First-principles data

Calculations on As2CaCu2Sr (P-3m1, trigonal) with SevenNet-0 (machine-learned potential) (remark: without LO-TO splitting) yield a maximum zone-center phonon frequency (no LO-TO splitting) of 176 cm⁻¹.
With PET-OMAD-S (machine-learned potential), we obtain for Zr8CN2 (C2/m) (remark: without LO-TO splitting) a maximum zone-center phonon frequency (no LO-TO splitting) of 613 cm⁻¹.
With MACE-MPA-0 (machine-learned potential), we obtain for Ga2PtZr (Pnma, orthorhombic) (remark: without LO-TO splitting) a maximum zone-center phonon frequency (no LO-TO splitting) of 230 cm⁻¹.
Calculations on BaGe2YZn2 (P-3m1, trigonal) with PET-OMat-S (machine-learned potential) (remark: without LO-TO splitting) yield a maximum zone-center phonon frequency (no LO-TO splitting) of 228 cm⁻¹.
Calculations on Ag2LaLiP2 (P-3m1, trigonal) with PET-OMAD-S (machine-learned potential) (remark: without LO-TO splitting) yield a maximum zone-center phonon frequency (no LO-TO splitting) of 295 cm⁻¹.
Calculations on CaGeIr2Ti (I-4m2, tetragonal) with GGA-PBEsol (remark: without LO-TO splitting) yield a maximum zone-center phonon frequency (no LO-TO splitting) of 297 cm⁻¹.
Calculations on FeGa4IrY2 (Amm2, orthorhombic) with GGA-PBEsol (remark: not the ground state; without LO-TO splitting) yield a maximum zone-center phonon frequency (no LO-TO splitting) of 239 cm⁻¹.
With PET-OMat-S (machine-learned potential), we obtain for VIrGa (P-62m) (remark: without LO-TO splitting) a maximum zone-center phonon frequency (no LO-TO splitting) of 285 cm⁻¹.
With DFT-LDA, we obtain for Bi2GeSe4 (R-3m, rhombohedral) (remark: without LO-TO splitting) a maximum zone-center phonon frequency (no LO-TO splitting) of 189 cm⁻¹.
With PET-OMAD-S (machine-learned potential), we obtain for CaZrP2 (R3m) (remark: without LO-TO splitting) a maximum zone-center phonon frequency (no LO-TO splitting) of 329 cm⁻¹.
Calculations on La2PtN2 (I4/mmm) with MACE-MPA-0 (machine-learned potential) (remark: without LO-TO splitting) yield a maximum zone-center phonon frequency (no LO-TO splitting) of 383 cm⁻¹.
With GGA-PBEsol, we obtain for CaNiAl (Pbcm) (remark: without LO-TO splitting) a maximum zone-center phonon frequency (no LO-TO splitting) of 390 cm⁻¹.
With GGA-PBEsol, we obtain for Co5NiCu (R3m) (remark: without LO-TO splitting) a maximum zone-center phonon frequency (no LO-TO splitting) of 294 cm⁻¹.
Calculations on Al2GaGeLa2 (P-6m2, hexagonal) with GGA-PBEsol (remark: without LO-TO splitting) yield a maximum zone-center phonon frequency (no LO-TO splitting) of 347 cm⁻¹.
Calculations on Pb3SnSSe3 (Cm) with GGA-PBEsol (remark: doubtful: it relaxed to a cell whose proportions differ from the given one's by over 8%; without LO-TO splitting) yield a maximum zone-center phonon frequency (no LO-TO splitting) of 184 cm⁻¹.
With GGA-PBEsol, we obtain for Fe2NbV (P4/mmm, tetragonal) (remark: without LO-TO splitting) a maximum zone-center phonon frequency (no LO-TO splitting) of 310 cm⁻¹.